Simulation summary

crystal  symmetry  case  method  a-axis lattice constant [Å]  c-axis length [Å]  average nearest-neighbor distance at the 4-coordinate dopant site [Å]  change in cell volume per atom [%]
tetragonal Ga4Ni3RuY2  P-4m2  Al substituting for Ga (AlGa) (site 2 of 3), 1/16 substitution  r²SCAN  4.131  9.611  2.400  0.050